Calculated properties

VASP (PBEsol) with Borisov's relation gives Al with 0.155% Ni, 120 nm grains and Σ5(310) boundaries an activation energy of the metal in the covered boundary of 1.01 eV, a solute left in the grains of 0.049 at%, a segregation energy of -0.881 eV and a log10 of the lifetime in hours of 2.24. DFT-PBE gives Cu–0.072% Ti with a grain size of 120 nm and Σ5(100) twist grain boundaries an activation energy of the metal in the covered boundary of 1.09 eV and a segregation energy of -0.399 eV.